Simulation summary

NaHTe [P21/m] was studied in RPA@r2SCAN (remark: doubtful: it includes the strain energy of another functional's geometry), where its E_form equals -0.50 eV atom⁻¹.

ScPt5Si [P4/mmm] was studied in PBEsol, where its E_form equals -0.97 eV atom⁻¹.

Ag2AlGaSe2Te2 [C2] was studied in r2SCAN+D3(BJ)-ATM, where its E_form equals -0.48 eV atom⁻¹.

B2Al4AsSb5 [P3m1] was studied in r²SCAN, where its E_form equals 0.03 eV atom⁻¹.

SnMgTe2 (tin magnesium telluride) [P3m1] was studied in LDA, where its E_form equals -0.40 eV atom⁻¹.

Within r²SCAN, Hf4AlPC2 [P-6m2] is found to have an E_form of -1.01 eV atom⁻¹.

Within HSE06, the W-Cr-Fe compound W2CrFe [Fm-3m] is found to have an E_form of 0.42 eV atom⁻¹.

Within r2SCAN-L, Hf2Ru3Sn [P-3m1] (remark: doubtful: it includes the strain energy of another functional's geometry) is found to have an E_form of -0.71 eV atom⁻¹.

Within optB88-vdW, the Mg-Zr-Au compound Mg3ZrAu4 [Im-3m] is found to have an E_form of -0.59 eV atom⁻¹.

TaRuNiZn [F-43m] was studied in OFR2, where its E_form equals -0.25 eV atom⁻¹.

Within r²SCAN, Cu2InGaS4 [I-42m] is found to have an E_form of -0.69 eV atom⁻¹.

Y4ZrScZn6 [C2/m] was studied in r²SCAN, where its E_form equals -0.35 eV atom⁻¹.